DFT results

B$_{8}$Hf$_{3}$SbTi$_{2}$ (P-6m2) by r²SCAN => net magnetic moment μ 0.00 μB/atom
C$_{3}$Nb$_{4}$O$_{2}$ (C2/m) by r²SCAN => net magnetic moment μ 0.00 μB/atom
As$_{2}$Co$_{2}$O$_{8}$Sr (P-1) by r2SCAN+U => net magnetic moment μ 0.00 μB/atom
GeLuPd$_{4}$ScSn (P4/mmm) by r²SCAN => net magnetic moment μ 0.00 μB/atom
InNi$_{2}$PaPr (Cmmm) by r²SCAN (remark: 4f moments left out) => net magnetic moment μ 0.00 μB/atom
Ba$_{3}$O$_{9}$Sc$_{4}$ (R-3) by r²SCAN => net magnetic moment μ 0.00 μB/atom
brenkite (CCa$_{2}$F$_{2}$O$_{3}$) by r²SCAN => net magnetic moment μ 0.00 μB/atom
Sc$_{6}$Se$_{8}$Y (Fm-3m) by PBEsol => net magnetic moment μ 0.00 μB/atom
Co$_{4}$IrPt (P4/mmm) by r²SCAN => net magnetic moment μ 1.60 μB/atom
Ag$_{3}$Ge$_{2}$P$_{6}$Si$_{3}$ (I-43m) by r²SCAN => net magnetic moment μ 0.00 μB/atom
Ga$_{2}$O$_{7}$Ti$_{3}$ (P2$_{1}$/m) by r2SCAN+U => net magnetic moment μ 0.00 μB/atom
Ni3Ga2Ge (P-6m2) by PBEsol => net magnetic moment μ 0.00 μB/atom
GaIrSe3 (C2/m) by r2SCAN+rVV10 => net magnetic moment μ 0.00 μB/atom
Mg2Si (P42/mnm) by r²SCAN => net magnetic moment μ 0.00 μB/atom
Re$_{3}$RuW$_{4}$ (Im-3m) by HSE06 (remark: the magnetic order is undecided) => net magnetic moment μ 0.31 μB/atom
BaSbSe2F (Pmn21) by r2SCAN+rVV10 => net magnetic moment μ 0.00 μB/atom
layered LiCoO2 (R-3m) by r2SCAN+U => net magnetic moment μ 0.00 μB/atom
Se$_{2}$Si (Ibam) by HSE06 => net magnetic moment μ 0.00 μB/atom
AlCaMgPSi (P3m1) by r²SCAN => net magnetic moment μ 0.00 μB/atom
AgAlO2 (P63/mmc) by r²SCAN => net magnetic moment μ 0.00 μB/atom
Al$_{2}$LiNi (Fm-3m) by r²SCAN => net magnetic moment μ 0.00 μB/atom
α-ZrNCl (Pmmn) by r²SCAN => net magnetic moment μ 0.00 μB/atom
AgAu$_{2}$Pd$_{2}$ (Cmmm) by r²SCAN => net magnetic moment μ 0.00 μB/atom
Ge$_{10}$Mo$_{4}$Nb (I4/mmm) by r²SCAN => net magnetic moment μ 0.00 μB/atom